DFT results

rVV10 gives rhombohedral boron nitride a hole eff. mass (directional harmonic avg.) of 0.940 mₑ.
PET-OMat-S (machine-learned potential) predicts that Al6AsSb5 (Pmm2) has a shear modulus (VRH average) of 29.47 GPa, an E<sub>Hill</sub> of 74.09 GPa, a ν<sub>VRH</sub> of 0.257, an empirically predicted hardness H<sub>V</sub> of 4.451 GPa, a longitudinal wave velocity of the polycrystalline aggregate of 4.727 km s⁻¹ and an isotropic aggregate V<sub>S</sub> of 2.704 km s⁻¹.
r²SCAN predicts that La4CuO7 (C2/m) (+0.8% uniaxial strain along [100]) has an atomic volume of 15.2 Å^3/atom.
LDA predicts that orthorhombic Ti<sub>2</sub>VMoTe<sub>8</sub> (Pmm2, No. 25) has a computed electronic band gap of 0.00 eV.
MACE-MPA-0 (machine-learned potential) predicts that trigonal HfCo<sub>2</sub>NiSi<sub>5</sub> (P3m1, No. 156) has a bulk modulus of 169 GPa.
vdW-DF-cx predicts that Ti2FeIr2CuGa2 (P-4m2) (-1.5% biaxial strain in the (001) plane) has a computed electronic band gap of 0.00 eV.
r²SCAN gives tetragonal bismuth oxytelluride (I4/mmm, No. 139) (remark: doubtful: the gap is so narrow that the bands may be crossed or inverted) a computed electronic band gap of 0.14 eV.
PBE0-1/3 predicts that rhombohedral Ag<sub>2</sub>MnSO<sub>6</sub> (R3, No. 146) has a computed electronic band gap of 4.26 eV.
PBEsol+DMFT gives tetragonal MgZr<sub>2</sub>Mo (P4/mmm, No. 123) a maximum PM-phase persistent d-shell moment of 0.115 μ_B, a highest instantaneous on-site magnetic moment of the d electrons of 1.723 μ_B and a mass enhancement m*/m of 1.040.
PET-OMat-S (machine-learned potential) predicts that monoclinic IrNi<sub>4</sub>CuAl<sub>4</sub> (Cm, No. 8) (+3% (100) biaxial strain) has an atomic volume of 12.6 Å^3/atom.
r²SCAN gives rhombohedral Ba<sub>2</sub>BiTaO<sub>6</sub> (at 3 GPa) an atomic volume of 15.5 Å^3/atom.
BLYP predicts that tetragonal Fe<sub>2</sub>Pt<sub>2</sub>PdNi (P4mm, No. 99) has a net spin moment of 1.24 μB per atom.
r²SCAN gives monoclinic SrPb<sub>5</sub>Te<sub>6</sub> (C2/m, No. 12) (+3% (001) biaxial strain) a hole eff. mass (directional harmonic avg.) of 0.201 mₑ, an energy difference ΔE with respect to the unstrained lattice of 10.81 meV/atom and a mean in-plane stress σ<sub>∥</sub> (positive = tensile) of 1.606 GPa.
PET-OMat-S (machine-learned potential) predicts that rhombohedral SrRuCuZn (R3m, No. 160) (remark: without LO-TO splitting) has a maximum zone-center phonon frequency (no LO-TO splitting) of 235 cm⁻¹.
PBEsol gives tetragonal Sr<sub>4</sub>As<sub>2</sub>O (I4mm, No. 107) an atomic volume of 26.9 Å^3/atom.
HSE06 gives monoclinic NiFe<sub>2</sub>Se<sub>4</sub> (C2/m, No. 12) (remark: doubtful) a net spin moment of 0.71 μB per atom.